When TaFe4Cu (F-43m, No. 216) is calculated with r2SCAN meta-GGA, the Ta atomic magnetic moment μ(Ta) is -0.79 μB and the Fe atomic magnetic moment μ(Fe) is 2.27 μB.
When Ti2TaZn (P4/mmm, No. 123) is calculated with r2SCAN meta-GGA, the Ti atomic magnetic moment μ(Ti) is 0.63 μB and the Ta atomic magnetic moment μ(Ta) is -0.12 μB.
When CmB4O8 (C2/c, No. 15) is calculated with r2SCAN meta-GGA, the local magnetic moment on Cm is 6.21 μB.
When CsCaTiCl6 (C2, No. 5) is calculated with r2SCAN+U+rVV10, the Ti atomic magnetic moment μ(Ti) is 0.84 μB.
We ran r2SCAN meta-GGA on Ba8EuB6N12 (Pm-3m, No. 221) and found that its Eu atomic magnetic moment μ(Eu) is 6.72 μB.
We ran r2SCAN+U+rVV10 on Ag3Co2Br8 (C2/m, No. 12) and found that its Co atomic magnetic moment μ(Co) is 2.57 μB.
When CoRuS4 (P21/c, No. 14) is calculated with r2SCAN meta-GGA, the Co atomic magnetic moment μ(Co) is 1.05 μB and the Ru atomic magnetic moment μ(Ru) is -0.04 μB.
We ran r2SCAN meta-GGA on NbV5Ga2 (Pbam, No. 55) and found that its Nb atomic magnetic moment μ(Nb) is -0.04 μB.
We ran r2SCAN meta-GGA on Eu2TaN3 (Cmc21, No. 36) and found that its Eu atomic magnetic moment μ(Eu) is 6.61 μB and its Ta atomic magnetic moment μ(Ta) is 0.03 μB.
When RbAmSe2 (R-3m, No. 166) is calculated with r2SCAN+rVV10, the Am atomic magnetic moment μ(Am) is 6.01 μB and the Se atomic magnetic moment μ(Se) is -0.14 μB.
We ran r2SCAN meta-GGA on Ca8Zn2Ga (C2/m) and found that its Zn atomic magnetic moment μ(Zn) is 0.13 μB and its Ga atomic magnetic moment μ(Ga) is 0.15 μB.
When ZrCr2 (Cmcm, No. 63) is calculated with r2SCAN meta-GGA, the Zr atomic magnetic moment μ(Zr) is -0.05 μB.
When Mn2TiGa (Fm-3m, No. 225) is calculated with r2SCAN meta-GGA, the Mn atomic magnetic moment μ(Mn) is 3.21 μB, the Ti atomic magnetic moment μ(Ti) is -1.23 μB and the Ga atomic magnetic moment μ(Ga) is -0.09 μB.
When Li6Ce4F19 (I23, No. 197) is calculated with r2SCAN+U, the Ce atomic magnetic moment μ(Ce) is 0.72 μB.
When CrTi3Sn2(PO4)6 (R3, No. 146) is calculated with r2SCAN+U, the Cr atomic magnetic moment μ(Cr) is 2.39 μB.
We ran r2SCAN meta-GGA on GdU4N4S5 (I4/mmm) and found that its Gd atomic magnetic moment μ(Gd) is 6.96 μB and its N atomic magnetic moment μ(N) is 0.13 μB.
When SrEuAu2P2 (P-3m1, No. 164) is calculated with r2SCAN meta-GGA, the Eu atomic magnetic moment μ(Eu) is 6.84 μB.
When KCuVCl5 (C2/c) is calculated with r2SCAN+U, the Cu atomic magnetic moment μ(Cu) is -0.13 μB and the V atomic magnetic moment μ(V) is 1.90 μB.
When CrSiF6·4H2O (P21/c, No. 14) is calculated with r2SCAN+U+rVV10, the Cr atomic magnetic moment μ(Cr) is 3.17 μB.
When YMnCoB2 (I-4m2, No. 119) is calculated with r2SCAN meta-GGA, the Y atomic magnetic moment μ(Y) is -0.06 μB, the Mn atomic magnetic moment μ(Mn) is 2.10 μB, the Co atomic magnetic moment μ(Co) is 0.33 μB and the B atomic magnetic moment μ(B) is -0.11 μB.
When Li2CrV3O8 (C2/c, No. 15) is calculated with r2SCAN+U, the Cr atomic magnetic moment μ(Cr) is -2.39 μB.
When Co3Ni2Pt3 (Immm, No. 71) is calculated with r2SCAN meta-GGA, the Ni atomic magnetic moment μ(Ni) is 0.90 μB.
When MnAuInTe3 (Cmcm, No. 63) is calculated with r2SCAN+rVV10, the Mn atomic magnetic moment μ(Mn) is 4.06 μB.
When Ni3Pt (Pmmn, No. 59) is calculated with r2SCAN meta-GGA, the Pt atomic magnetic moment μ(Pt) is 0.41 μB.
We ran r2SCAN meta-GGA on Sc2Ni2Rh4B (I4/mmm, No. 139) and found that its Sc atomic magnetic moment μ(Sc) is -0.07 μB, its Ni atomic magnetic moment μ(Ni) is 0.59 μB and its Rh atomic magnetic moment μ(Rh) is 0.24 μB.
When V2Ni3Ir4 (C2/m, No. 12) is calculated with r2SCAN meta-GGA, the V atomic magnetic moment μ(V) is -0.22 μB.
We ran r2SCAN meta-GGA on Fe4CoRh (C2/m, No. 12) and found that its Co atomic magnetic moment μ(Co) is 1.98 μB and its Rh atomic magnetic moment μ(Rh) is 0.97 μB.
We ran r2SCAN meta-GGA on Rb3Eu(PO4)2 (P-3m1) and found that its Eu atomic magnetic moment μ(Eu) is 5.98 μB.
We ran r2SCAN meta-GGA on EuYbCu2Sb2 (P-3m1, No. 164) and found that its Eu atomic magnetic moment μ(Eu) is 6.90 μB and its Yb atomic magnetic moment μ(Yb) is -0.06 μB.
When Rb2YbNb2O7 (I4/mmm, No. 139) is calculated with r2SCAN meta-GGA, the Yb atomic magnetic moment μ(Yb) is 0.27 μB.
We ran r2SCAN+rVV10 on Na3Np2PuSe6 (C2/m, No. 12) and found that its Np atomic magnetic moment μ(Np) is 3.70 μB and its Pu atomic magnetic moment μ(Pu) is 4.89 μB.
We ran r2SCAN+U on Ba3Fe2SnO9 (P-3m1, No. 164) and found that its Fe atomic magnetic moment μ(Fe) is 3.61 μB.